First-principles data

Within r2SCAN+D3(BJ)-ATM, neutral interstitial F in MgY₂S₄ in Cmc2₁ (42-atom cell, chemical potentials of the pure elements) is found to have an E_f of -1.9 eV.
Within r2SCAN, a neutral S-site vacancy (site 3 of 3) in La₃CdAlS₇ in P6₃ (24-atom cell, chemical potentials of the pure elements) is found to have an E_f of 4.0 eV.
Within PBEsol, neutral antisite Pd on the Te sublattice (site 2 of 2) in La₄IrPdTe₂ in P2/m (32-atom cell, chemical potentials of the pure elements) is found to have an E_f of 2.6 eV.
A neutral H interstitial in PtNiCuAl in Pmmm (32-atom cell, from the pure elements) was studied in HSE06 (remark: doubtful: it includes the strain energy of another functional's geometry), where its E_f equals 0.1 eV.
Neutral interstitial Cu in AcHgO₆I in P312 (27-atom cell, chemical potentials of the pure elements) was studied in r2SCAN, where its E_f equals 2.5 eV.
Within PBEsol, neutral interstitial Cu in Cd₃Zn₅S₅Se₃ in Cm (32-atom cell, chemical potentials of the pure elements) is found to have an E_f of 2.3 eV.
Within vdW-DF2, a neutral Ti-site vacancy in TiCr₂Mn in F4̄3m (32-atom cell, chemical potentials of the pure elements) (remark: doubtful: it includes the strain energy of another functional's geometry) is found to have an E_f of 2.1 eV.
Within HSE06, a neutral P-site vacancy in BaZn₃P₃ in Pm3̄n (28-atom cell, chemical potentials of the pure elements) (remark: doubtful: it includes the strain energy of another functional's geometry) is found to have an E_f of 1.1 eV.
Within r2SCAN, a neutral vanadium-site vacancy in GdV₄Mn₃O₁₂ in Im3̄ (40-atom cell, chemical potentials of the pure elements) (remark: doubtful: it includes the strain energy of another functional's geometry) is found to have an E_f of 3.9 eV.
Neutral antisite Ge on the Ga sublattice (5-fold site) in Ba₂Zn₄Ga₃Ge in C222 (30-atom cell, chemical potentials of the pure elements) was studied in PBEsol, where its E_f equals -0.4 eV.
Within PBEsol, a neutral In interstitial in Ni3In7 in Im-3m (40-atom cell, Ni-rich) is found to have an E_f of 2.2 eV.
Neutral antisite Ga on the P sublattice (site 2 of 5) in In₃Ga₄P₅As₂ in Cm (42-atom cell, chemical potentials of the pure elements) was studied in r2SCAN (remark: doubtful), where its E_f equals 2.3 eV.
Within r2SCAN+SOC, a neutral Y-site vacancy in Y₂IrPt₃Al₄ in P4̄m2 (40-atom cell, chemical potentials of the pure elements) (remark: doubtful: it includes the strain energy of another functional's geometry) is found to have an E_f of 4.3 eV.
Within PBEsol, a neutral monovacancy in face-centered cubic Rh (27-atom cell, chemical potentials of the pure elements) is found to have an E_f of 2.4 eV. Experimentally, Rh (Fm-3m) has a vacancy formation energy of 1.71 eV.
A neutral Cd vacancy in Cd2HgZnTe4 in Pmm2 (32-atom cell, from the pure elements) was studied in r2SCAN+SOC (remark: doubtful: it includes the strain energy of another functional's geometry), where its E_f equals 2.2 eV.
Within PET-OMat-S+D3(BJ) (machine-learned potential), neutral interstitial H in In₅GaN₆ in P2 (24-atom cell, chemical potentials of the pure elements) is found to have an E_f of 0.6 eV.
A neutral N interstitial in Mg₃HfTi₂N₆ in C2/m (48-atom cell, chemical potentials of the pure elements) was studied in LDA (remark: doubtful: it includes the strain energy of another functional's geometry), where its E_f equals 2.7 eV.
A neutral Te vacancy (site 1 of 2) in Sc6GeAs2Te3 in P-1 (36-atom cell, from the pure elements) was studied in PET-OMat-S (machine-learned potential), where its E_f equals 3.4 eV.
Neutral antisite Sb on the Ga sublattice (site 1 of 2) in ordered In₀.₅Ga₀.₅Sb in R3m (32-atom cell, chemical potentials of the pure elements) was studied in r2SCAN, where its E_f equals 1.7 eV.
A neutral Rh-site vacancy (site 3 of 3) in Sr₂Rh₄PdSb₃ in P4̄m2 (30-atom cell, chemical potentials of the pure elements) was studied in HSE06 (remark: doubtful: it includes the strain energy of another functional's geometry), where its E_f equals 0.0 eV.
A neutral Sb interstitial in C1b NiMnSb (24-atom cell, chemical potentials of the pure elements) was studied in LDA (remark: doubtful: it includes the strain energy of another functional's geometry), where its E_f equals 1.7 eV.
A neutral Ga vacancy in SrCuGaSi2 in I-4m2 (25-atom cell, from the pure elements) was studied in HSE06 (remark: doubtful: it includes the strain energy of another functional's geometry), where its E_f equals 0.7 eV.
Neutral antisite Mg on the Pd sublattice in Mg₅Pd in P4/mmm (24-atom supercell, Pd-rich conditions) was studied in MACE-MPA-0 (machine-learned potential), where its E_f equals 2.0 eV.
Within r2SCAN+SOC, a neutral Ga-site vacancy (site 1 of 3) in Sr₂PtZn₃Ga₄ in P4̄m2 (30-atom cell, chemical potentials of the pure elements) (remark: doubtful: it includes the strain energy of another functional's geometry) is found to have an E_f of 1.0 eV.